We ran HSE06 hybrid DFT on the Au_Ga defect in wurtzite gallium nitride (charge 0, spin 1, about Cs symmetry, nucleus: Ga with 4 N at 1.94 to 1.95 Å, 3.23 Å from the atom with the most spin) (remark: the ground state is unsure; the isotropic part lacks core polarization) and found that its gallium-69 contact hyperfine constant is -24.9 MHz and its dipolar hyperfine coupling T(⁶⁹Ga) (A∥ = A_iso + 2T) is 1.07 MHz.